DFT results

ZnLaAs2, (100) thin film, thickness ≈ 8 Å, indices referred to the ordered cell, Mg substituted for the outermost Zn; DFT-r2SCAN; density of states N(E) averaged over approximately EF ± 0.2 eV: 0.482 states/eV per atom
RhTa, (001) thin film, ~11 Å thick ({0001} of the parent hexagonal lattice), outermost Rh replaced by Cu; DFT-HSE06 (remark: doubtful: the cells may differ in a second way, such as a distortion that only some of them made, so their differences needn't come from the stated change); density of states N(E) averaged over approximately EF ± 0.2 eV: 0.763 states/eV per atom
Al5AgTi4 in No. 123, (110) face, d_slab = 6.0 Å; DFT-HSE06; density of states N(E) averaged over approximately EF ± 0.2 eV: 0.777 states/eV per atom
Sr2Sn2Bi in Cmmm, (110) surface, 13.1 Å film; DFT-HSE06; density of states N(E) averaged over approximately EF ± 0.2 eV: 0.342 states/eV per atom